Computed values

* tetragonal Cd4SnSe5 in I4/mmm, #139, cell parameters taken from Cd4SnS5: HSE06 density of states within about 0.2 eV of the Fermi level 0.104 states/eV per atom
* NaCrTiS4 in Cm: PBEsol theoretical band gap 0.31 eV
* trigonal La3In2Ga in P-3m1, #164: MACE-MPA-0 (machine-learned potential) bulk modulus 48 GPa
* trigonal CsNaMoCl6 in P312, #149, under biaxial strain of +1.2% in the (0001) plane: r2SCAN volume 34.6 Å³/atom
* Ca2PtGaN in P4/mmm: LDA density of states within about 0.2 eV of the Fermi level 0.639 states/eV per atom
* hexagonal AgScO2 in P63/mmc, #194: HSE06 theoretical smallest direct gap 4.272 eV
* tetragonal Ag2ZnSiTe4 in I-4, #82: HSE06 mean electron effective mass 0.13 m_e
* orthorhombic VRu3O8 in Immm, #71: PBEsol bulk modulus 268 GPa
* rhombohedral Ti2Ru3P2 in R3m, #160: RPA@r2SCAN formation energy -0.67 eV/atom
* tetragonal InCuAsO4 in I-4, #82, cell parameters taken from AgCuAsO4: MACE-MPA-0 (machine-learned potential) lowest optical phonon at the zone centre (negative if imaginary) -68.84 cm⁻¹
* Ag2CdGeTe3Se in Cm: PBE0 theoretical band gap 1.15 eV
* rhombohedral Cu2TeI6 in R-3, #148: r2SCAN+D3(BJ) density 5.317 g/cm³, mean distance to the nearest neighbour 2.556 Å, lattice constant a 7.280 Å, lattice constant c 20.74 Å, mean distance from the I site to its first shell of neighbours 2.502 Å
* monoclinic BeHgS2 in Cm, #8, under biaxial strain of +1.5% in the (001) plane: r2SCAN volume 19.7 Å³/atom
* wurtzite MgSe in P63mc: PBEsol lowest optical phonon at the zone centre (negative if imaginary) 54.10 cm⁻¹, mean electronic relative permittivity 4.754, long-wavelength refractive index (mean over directions) 2.180, birefringence (extraordinary less ordinary index) 0.031; vs measured: MgSe (phase not stated): refractive index 2.44 (at 589 nm); MgSe (rock-salt, Fm-3m): electronic permittivity 5.95
* trigonal Hf3Se4Te2 in P3m1, #156: LDA density of states within about 0.2 eV of the Fermi level 0.213 states/eV per atom
* tetragonal Zn2Cu in P4/nmm, #129, under biaxial strain of -2.4% in the (001) plane: PBEsol (remark: without LO-TO splitting) highest zone-center phonon frequency 226 cm-1
* orthorhombic Ca2SnSe2S in Imm2, #44, under biaxial strain of +2.25% in the (001) plane: TPSSh theoretical smallest direct gap 1.926 eV
* AlInGaBAs4 in Pm: r2SCAN lowest optical phonon at the zone centre (negative if imaginary) 60.12 cm⁻¹
* KLaSn2O6 in Imm2: HSE06 density 6.408 g/cm³, mean distance to the nearest neighbour 2.140 Å, lattice constant a 5.733 Å, lattice constant b 8.042 Å, lattice constant c 5.749 Å, mean distance from the Sn site to its 6 nearest neighbours 2.061 Å
* tetragonal VRh2Ga in P4/mmm, #123: PBEsol resistivity times mean free path, ρλ (mean over directions) 8.095 10⁻¹⁶ Ω m², resistivity times mean free path, ρλ (in the basal plane) 8.371 10⁻¹⁶ Ω m², resistivity times mean free path, ρλ (along c) 7.595 10⁻¹⁶ Ω m², Poisson's ratio (Hill average) 0.301, longitudinal speed of sound in a polycrystal 6.096 km/s, transverse speed of sound in a polycrystal 3.252 km/s
* monoclinic PS2 in C2, #5: PET-OMat-S+D3(BJ) (machine-learned potential) lowest optical phonon at the zone centre (negative if imaginary) 43.27 cm⁻¹
* cubic Co5Al3 in Im-3m, #229: HSE06 net magnetic moment 0.93 μB/atom
* tetragonal Al7As5Sb2 in I-4m2, #119: r2SCAN (remark: without LO-TO splitting) highest zone-center phonon frequency 378 cm-1
* monoclinic Y4Si3GeO14 in Pm, #6: SOGGA11 (remark: doubtful) hole mass (harmonic mean over directions) 5.855 m_e
* monoclinic Mg2Cd2Zn2Se5S in C2, #5: optB88-vdW (remark: doubtful: it includes the strain energy of another functional's geometry) formation energy -0.91 eV/atom
* orthorhombic Cs2Li4BiSb in Pmm2, #25: SevenNet-0 (machine-learned potential) bulk modulus 12 GPa
* CdTe in P42/mnm: PBEsol formation energy -0.33 eV/atom; vs measured: CdTe (cubic, F-43m): formation enthalpy -100.8 kJ/mol (298 K)
* orthorhombic Ga2Al2N3As in Pmm2, #25: SevenNet-l3i5 (machine-learned potential) (remark: doubtful: it relaxed to a cell whose proportions differ from the given one's by over 8%; without LO-TO splitting) highest zone-center phonon frequency 621 cm-1
* orthorhombic BaAgAuS2 in Cmme, #67: r2SCAN volume 23.4 Å³/atom
* orthorhombic Ga2Se3 in Imm2, #44, cell parameters taken from Ga2S3: HSE06 theoretical smallest direct gap 1.940 eV; vs measured: unstrained Ga2Se3 (α, sphalerite, F-43m): smallest direct gap 2.1 eV
* rhombohedral CdAl4As4S in R3m, #160, under biaxial strain of -0.75% in the (0001) plane: PBEsol energy relative to the unstrained cell 1.261 meV/atom, mean in-plane stress, positive in tension -1.108 GPa
* InAl2PAs2 in I-4m2, -2% uniaxial strain along [110]: LDA theoretical smallest direct gap 1.174 eV